{"formula": "elemental silicon-I", "case": "Fe–Ga complex (Feᵢ–Ga_Si), charge 0, spin 3/2, about C3v symmetry, nucleus: Fe with 9 Si at 2.44 to 2.80 Å and 1 Ga at 2.49 Å, part of the defect and with the most spin", "xc": "r²SCAN on HSE06 geometries", "remark": "transition-metal guests' couplings missed their lab check; the orbital term is left out, and may be large", "isotropic hyperfine constant a of iron-57 [MHz]": -10.0, "axial component T of the ⁵⁷Fe hyperfine tensor (A∥ = a_iso + 2T) [MHz]": 2.62}
{"formula": "amorphous SiO2 with 4.1 OH per nm²", "case": "reaction O-[C3H9Si]* + Ru(dmpd)2 → O-Ru(dmpd)* + [C3H9Si]dmpd (Ru(dmpd)2 = bis(2,4-dimethylpentadienyl)ruthenium) at a full inhibitor layer of (dimethylamino)trimethylsilane (bound by SiMe3(NMe2) + H* → SiC3H9* + C2H7N; 2.8 per nm²), less one molecule per cell,, 1.45 nm² cell", "xc": "r²SCAN+rVV10", "remark": "not checked against measurements; from a constrained structure, not a true saddle; one patch of a glass that a learned potential made; the slab has a lower form", "apparent barrier (transition state vs. separated reactants) [eV]": 2.09, "E_TS − E_IS, with the adsorbed state as initial state (IS) [eV]": 2.84}
{"formula": "Al₃Nb (niobium trialuminide)", "sg": "I4/mmm", "case": "randomly placed Nb vacancies, D0₂₂ structure, 3.1 defects per 100 lattice sites, i.e. 12% of the Nb sublattice", "xc": "r²SCAN on PBEsol geometries", "rough proportion of the projected density of states (PDOS) at the Fermi energy due to aluminum [%]": 23, "rough proportion of the projected density of states (PDOS) at the Fermi energy due to niobium [%]": 77}
{"formula": "gaseous RuCl(OH)⁺", "case": "quartet, cation of: chloro(hydroxo)ruthenium", "xc": "r²SCAN-D4//ωB97X-D3(BJ)", "remark": "the doublet is spin-contaminated, so the true gap may differ much", "change in electronic energy from quartet to doublet [eV]": 0.44}
{"formula": "the reaction NH3* + Cl* → NH2* + HCl* on Mo(110) precovered with 5.3 Cl per nm²", "case": "1.12 nm² cell", "xc": "optB88-vdW//rev-vdW-DF2", "remark": "the same calculation in rev-vdW-DF2 missed its lab check on clean surfaces' barriers; the clean surface's value is doubtful", "transition-state energy relative to that on the clean surface, both referenced to the gas phase [eV]": 0.47}
{"formula": "a free-standing (100) film of 8 cation layers cut from tetragonal (P42/nmc) HfO2", "case": "indexed on a 3.6 × 3.6 × 5.2 Å cell, with 3 HF taken up on each face per 37 Å² cell", "xc": "LDA on r²SCAN+rVV10 geometries", "remark": "not checked against measurements; it may have no barrier to the lower form; only metastable", "surface energy per unit area (mean of both faces, relative to the crystal and free HF at 0 K) [J/m2]": -1.00, "E − E_ref (ref.: bulk monoclinic P21/c with isolated HF at 0 K) [meV per cation]": -172.4}
{"formula": "gas-phase reaction Rh(MeCp)(C2H4)2 → Rh(MeCp)(C2H4) + C2H4", "xc": "PBE0-D3(BJ)", "remark": "not checked against measurements", "ΔH_diss(298 K) of the bond [kJ mol⁻¹]": 168.9, "ΔS_rxn at 298 K and 1 bar [J/(mol K)]": 166}
{"formula": "W (wolfram)", "sg": "Im3̄m", "case": "fully relaxed (110)[001] shear deformation", "xc": "r2SCAN", "remark": "not checked against measurements", "shear strain (engineering) at peak stress [%]": 31.5}